Formula & Space group & Method & Result \\
\hline
CsRb3W2S8 & P-3m1 & r2SCAN+rVV10 & electron DOS mass mde 3.9 m_0; effective DOS Nc (T = 300 K) 2e+20 cm^-3; energy separation to the next conduction band 0.07 eV; mh* 2.2 m_0; hole density-of-states effective mass 7.2 m_0; effective DOS Nv (T = 300 K) 4.9e+20 cm^-3 \\
La3LiS7Sn & P63 & DFT (r2SCAN) & electron DOS mass mde 3.4 m_0; effective DOS Nc (T = 300 K) 1.6e+20 cm^-3; energy separation to the next conduction band 0.00 eV; mh* 0.96 m_0; hole density-of-states effective mass 1.1 m_0; effective DOS Nv (T = 300 K) 3e+19 cm^-3 \\
At6HfV & P-31m & r2SCAN+rVV10 & electron DOS mass mde 1.7 m_0; effective DOS Nc (T = 300 K) 5.6e+19 cm^-3; spacing of the two lowest conduction bands in the spin channel of the CBM 0.27 eV; mh* 9.5 m_0; hole density-of-states effective mass 13 m_0; effective DOS Nv (T = 300 K) 1.1e+21 cm^-3 \\
As2IrRhTi2 & Pm & DFT (r2SCAN) & electron DOS mass mde 1.4 m_0; effective DOS Nc (T = 300 K) 4e+19 cm^-3; energy separation to the next conduction band 0.00 eV; mh* 0.80 m_0; hole density-of-states effective mass 2.5 m_0; effective DOS Nv (T = 300 K) 1e+20 cm^-3 \\
In3PaSe8Y3 & R-3m & r2SCAN+rVV10 & electron DOS mass mde 6.1 m_0; effective DOS Nc (T = 300 K) 3.8e+20 cm^-3; spacing of the two lowest conduction bands in the spin channel of the CBM 0.01 eV; hole density-of-states effective mass 15 m_0; effective DOS Nv (T = 300 K) 1.5e+21 cm^-3; VB1–VB2 splitting in the spin channel of the VBM 0.21 eV \\
Sr2SiF8 & C2/m & DFT (r2SCAN) & electron DOS mass mde 0.58 m_0; effective DOS Nc (T = 300 K) 1.1e+19 cm^-3; energy separation to the next conduction band 1.86 eV; mh* 3.8 m_0; hole density-of-states effective mass 12 m_0; effective DOS Nv (T = 300 K) 9.8e+20 cm^-3 \\
Cs2Na3O4Tl & P21/c & DFT (r2SCAN) & electron DOS mass mde 0.43 m_0; effective DOS Nc (T = 300 K) 7e+18 cm^-3; energy separation to the next conduction band 0.77 eV; mh* 5.1 m_0; hole density-of-states effective mass 9.5 m_0; effective DOS Nv (T = 300 K) 7.3e+20 cm^-3 \\
Ac2CoO6Zn & Fm-3m & r2SCAN+U & electron DOS mass mde 0.67 m_0; effective DOS Nc (T = 300 K) 1.4e+19 cm^-3; spacing of the two lowest conduction bands in the spin channel of the CBM 0.51 eV; mh* 1.1 m_0; hole density-of-states effective mass 6.2 m_0; effective DOS Nv (T = 300 K) 3.9e+20 cm^-3 \\
C18H18N4O4 & P-1 & r2SCAN+rVV10 & electron DOS mass mde 6.4 m_0; effective DOS Nc (T = 300 K) 4.1e+20 cm^-3; energy separation to the next conduction band 0.17 eV; mh* 32 m_0; hole density-of-states effective mass 19 m_0; effective DOS Nv (T = 300 K) 2.1e+21 cm^-3 \\
CuPaS3 & Cmcm & DFT (r2SCAN) & electron DOS mass mde 20 m_0; effective DOS Nc (T = 300 K) 2.3e+21 cm^-3; energy separation to the next conduction band 0.00 eV; mh* 0.33 m_0; hole density-of-states effective mass 0.44 m_0; effective DOS Nv (T = 300 K) 7.2e+18 cm^-3 \\
C2H6Zn & P21/c & r2SCAN+rVV10 & electron DOS mass mde 1.1 m_0; effective DOS Nc (T = 300 K) 2.7e+19 cm^-3; energy separation to the next conduction band 0.16 eV; mh* 2.1 m_0; hole density-of-states effective mass 8.4 m_0; effective DOS Nv (T = 300 K) 6.1e+20 cm^-3 \\
Ag2I4Zn & Pmn21 & r2SCAN+rVV10 & electron DOS mass mde 0.25 m_0; effective DOS Nc (T = 300 K) 3.2e+18 cm^-3; energy separation to the next conduction band 0.73 eV; mh* 1.3 m_0; hole density-of-states effective mass 1.5 m_0; effective DOS Nv (T = 300 K) 4.5e+19 cm^-3 \\
I5In3Tl2 & C2/m & r2SCAN+rVV10 & electron DOS mass mde 0.61 m_0; effective DOS Nc (T = 300 K) 1.2e+19 cm^-3; energy separation to the next conduction band 0.80 eV; mh* 0.34 m_0; hole density-of-states effective mass 0.76 m_0; effective DOS Nv (T = 300 K) 1.7e+19 cm^-3 \\
CsGaO2 & Pbca & DFT (r2SCAN) & electron DOS mass mde 0.35 m_0; effective DOS Nc (T = 300 K) 5.2e+18 cm^-3; energy separation to the next conduction band 0.64 eV; mh* 8.2 m_0; hole density-of-states effective mass 11 m_0; effective DOS Nv (T = 300 K) 9.3e+20 cm^-3 \\
Ca2FeN2 & Pnma & DFT (r2SCAN) & electron DOS mass mde 4.2 m_0; effective DOS Nc (T = 300 K) 2.1e+20 cm^-3; spacing of the two lowest conduction bands in the spin channel of the CBM 0.00 eV; mh* 1.5 m_0; hole density-of-states effective mass 5.0 m_0; effective DOS Nv (T = 300 K) 2.8e+20 cm^-3 \\
RbAuSe2 & Cmcm & r2SCAN+rVV10 & electron DOS mass mde 1.1 m_0; effective DOS Nc (T = 300 K) 2.9e+19 cm^-3; energy separation to the next conduction band 0.00 eV; mh* 1.5 m_0; hole density-of-states effective mass 3.6 m_0; effective DOS Nv (T = 300 K) 1.7e+20 cm^-3 \\
Tl5YF8 & I-4 & DFT (r2SCAN) & electron DOS mass mde 3.9 m_0; effective DOS Nc (T = 300 K) 1.9e+20 cm^-3; energy separation to the next conduction band 0.23 eV; mh* 1.4 m_0; hole density-of-states effective mass 1.4 m_0; effective DOS Nv (T = 300 K) 4.1e+19 cm^-3 \\
BaO16Ti8 & P-1 & r2SCAN+U & electron DOS mass mde 11 m_0; effective DOS Nc (T = 300 K) 8.6e+20 cm^-3; spacing of the two lowest conduction bands in the spin channel of the CBM 0.00 eV; mh* 42 m_0; hole density-of-states effective mass 14 m_0; effective DOS Nv (T = 300 K) 1.3e+21 cm^-3 \\
Ba2NiPtO6 & P-3m1 & r2SCAN+U & electron DOS mass mde 4.5 m_0; effective DOS Nc (T = 300 K) 2.4e+20 cm^-3; energy separation to the next conduction band 0.17 eV; mh* 4.3 m_0; hole density-of-states effective mass 11 m_0; effective DOS Nv (T = 300 K) 9.1e+20 cm^-3 \\
Am2O8P2Sr & R-3m & DFT (r2SCAN) & electron DOS mass mde 0.25 m_0; effective DOS Nc (T = 300 K) 3.1e+18 cm^-3; spacing of the two lowest conduction bands in the spin channel of the CBM 0.43 eV; energy of the opposite-spin conduction band minimum above the CBM 0.61 eV; mh* 28 m_0; hole density-of-states effective mass 18 m_0 \\
BaCu2F8 & P-1 & DFT (r2SCAN) & electron DOS mass mde 8.3 m_0; effective DOS Nc (T = 300 K) 6e+20 cm^-3; spacing of the two lowest conduction bands in the spin channel of the CBM 0.05 eV; mh* 5.2 m_0; hole density-of-states effective mass 6.1 m_0; effective DOS Nv (T = 300 K) 3.8e+20 cm^-3 \\
K3Zn2SnF9 & P-3m1 & DFT (r2SCAN) & electron DOS mass mde 0.97 m_0; effective DOS Nc (T = 300 K) 2.4e+19 cm^-3; energy separation to the next conduction band 0.80 eV; mh* 1.8 m_0; hole density-of-states effective mass 2.7 m_0; effective DOS Nv (T = 300 K) 1.1e+20 cm^-3 \\
GaO24P6Sb3 & R3 & DFT (r2SCAN) & electron DOS mass mde 0.72 m_0; effective DOS Nc (T = 300 K) 1.5e+19 cm^-3; energy separation to the next conduction band 0.71 eV; mh* 8.5 m_0; hole density-of-states effective mass 11 m_0; effective DOS Nv (T = 300 K) 9.2e+20 cm^-3 \\
BaBr6NaNp & P-31c & r2SCAN+rVV10 & electron DOS mass mde 17 m_0; effective DOS Nc (T = 300 K) 1.8e+21 cm^-3; spacing of the two lowest conduction bands in the spin channel of the CBM 0.00 eV; energy of the opposite-spin conduction band minimum above the CBM 0.79 eV; hole density-of-states effective mass 9.7 m_0; effective DOS Nv (T = 300 K) 7.6e+20 cm^-3 \\
ZnFeP2O7 & P21/c & r2SCAN+U & electron DOS mass mde 2.8 m_0; effective DOS Nc (T = 300 K) 1.1e+20 cm^-3; spacing of the two lowest conduction bands in the spin channel of the CBM 0.00 eV; hole density-of-states effective mass 20 m_0; effective DOS Nv (T = 300 K) 2.2e+21 cm^-3; VB1–VB2 splitting in the spin channel of the VBM 0.04 eV \\
Cl6Cu2Fr & C2/m & r2SCAN+rVV10 & electron DOS mass mde 4.6 m_0; effective DOS Nc (T = 300 K) 2.4e+20 cm^-3; spacing of the two lowest conduction bands in the spin channel of the CBM 0.44 eV; mh* 7.2 m_0; hole density-of-states effective mass 13 m_0; effective DOS Nv (T = 300 K) 1.2e+21 cm^-3 \\
GdN7RaSi4 & P63mc & DFT (r2SCAN) & electron DOS mass mde 0.31 m_0; effective DOS Nc (T = 300 K) 4.4e+18 cm^-3; spacing of the two lowest conduction bands in the spin channel of the CBM 0.46 eV; energy of the opposite-spin conduction band minimum above the CBM 0.06 eV; mh* 2.2 m_0; hole density-of-states effective mass 3.7 m_0 \\
CaO12P3TiW & Cc & r2SCAN+U & electron DOS mass mde 4.3 m_0; effective DOS Nc (T = 300 K) 2.3e+20 cm^-3; spacing of the two lowest conduction bands in the spin channel of the CBM 0.02 eV; energy of the opposite-spin conduction band minimum above the CBM 0.80 eV; mh* 19 m_0; hole density-of-states effective mass 7.8 m_0 \\
La3N6PaSr2 & C2/m & DFT (r2SCAN) & electron DOS mass mde 1.2 m_0; effective DOS Nc (T = 300 K) 3.5e+19 cm^-3; energy separation to the next conduction band 0.66 eV; mh* 1.1 m_0; hole density-of-states effective mass 3.0 m_0; effective DOS Nv (T = 300 K) 1.3e+20 cm^-3 \\
Na2CeNpN4 & P2/m & DFT (r2SCAN) & electron DOS mass mde 3.8 m_0; effective DOS Nc (T = 300 K) 1.9e+20 cm^-3; spacing of the two lowest conduction bands in the spin channel of the CBM 0.02 eV; mh* 3.2 m_0; hole density-of-states effective mass 3.7 m_0; effective DOS Nv (T = 300 K) 1.8e+20 cm^-3 \\
BEu3O9W & P63 & DFT (r2SCAN) & electron DOS mass mde 16 m_0; effective DOS Nc (T = 300 K) 1.7e+21 cm^-3; spacing of the two lowest conduction bands in the spin channel of the CBM 0.00 eV; energy of the opposite-spin conduction band minimum above the CBM 2.73 eV; mh* 15 m_0; hole density-of-states effective mass 11 m_0 \\
Cs3F9In2 & P-3m1 & DFT (r2SCAN) & electron DOS mass mde 0.65 m_0; effective DOS Nc (T = 300 K) 1.3e+19 cm^-3; energy separation to the next conduction band 3.03 eV; mh* 11 m_0; hole density-of-states effective mass 15 m_0; effective DOS Nv (T = 300 K) 1.5e+21 cm^-3 \\